First-principles data

r2SCAN+rVV10 shifted to the HSE06 gap gives Sc(OH)I2·5H2O (P-1) a long-wavelength refractive index of 1.69, an electronic part of the relative permittivity (εel) of 2.85, an optical constant n at 589 nm of 1.72, a birefringence Δn at long wavelengths of 0.055, a birefringence Δn at 589 nm of 0.057 and an Abbe number Vd of 34. r2SCAN+rVV10 shifted to the HSE06 gap predicts that CaGa2Se4 (I422) has a long-wavelength refractive index of 2.52, an electronic part of the relative permittivity (εel) of 6.36, an optical constant n at 589 nm of 2.68, a birefringence Δn at long wavelengths of 0.217, a birefringence Δn at 589 nm of 0.261 and an Abbe number Vd of 13. r2SCAN+rVV10 shifted to the HSE06 gap gives Ga3Cs5Se7 (C2/m) a long-wavelength refractive index of 2.07, an electronic part of the relative permittivity (εel) of 4.30, an optical constant n at 589 nm of 2.16, a birefringence Δn at long wavelengths of 0.103, a birefringence Δn at 589 nm of 0.116 and an Abbe number Vd of 16. r2SCAN shifted to the HSE06 gap predicts that MgK2B4N4H20 (I41/a) has a long-wavelength refractive index of 1.53, an electronic part of the relative permittivity (εel) of 2.35, an optical constant n at 589 nm of 1.55, a birefringence Δn at long wavelengths of 0.009, a birefringence Δn at 589 nm of 0.010 and an Abbe number Vd of 53. r2SCAN+U shifted to the HSE06 gap gives FeAcO3 (Pm-3m) a long-wavelength refractive index of 2.22, an electronic part of the relative permittivity (εel) of 4.93, an optical constant n at 589 nm of 2.29, an Abbe number Vd of 22, a direct absorption edge (α = 1 μm⁻¹) of 3.85 eV and a theoretical E_onset − Eg of 0.15 eV. r2SCAN+rVV10 shifted to the HSE06 gap predicts that Sc2SmTl3Te6 (C2/m) has a long-wavelength refractive index of 3.14, an electronic part of the relative permittivity (εel) of 9.84, an optical constant n at 589 nm of 3.84, a birefringence Δn at long wavelengths of 0.090, a birefringence Δn at 589 nm of 0.040 and a direct absorption edge (α = 1 μm⁻¹) of 1.80 eV. r2SCAN+U shifted to the HSE06 gap predicts that V2Gd5O12 (C2) has a long-wavelength refractive index of 2.13, an electronic part of the relative permittivity (εel) of 4.52, an optical constant n at 589 nm of 2.20, a birefringence Δn at long wavelengths of 0.144, a birefringence Δn at 589 nm of 0.169 and an Abbe number Vd of 18. r2SCAN shifted to the HSE06 gap predicts that TiZrCa2Ge2O10 (P-1) has a long-wavelength refractive index of 1.90, an electronic part of the relative permittivity (εel) of 3.62, an optical constant n at 589 nm of 1.94, a birefringence Δn at long wavelengths of 0.123, a birefringence Δn at 589 nm of 0.139 and an Abbe number Vd of 35.